Computed values

(0 1 0)-oriented HfTiNbN3 surface (Imm2), 8.7 Å film; vdW-DF; work function: 2.6 eV
H6AlO4Cl (C2/c), S substituting for Cl, 1 in 4; HSE06@PBE; computed widest gap near the Fermi level: 3.581 eV; computed gap between filled and empty levels: 2.111 eV; net spin moment of the cell: 1 μB; largest spin moment on one atom: 0.454 μB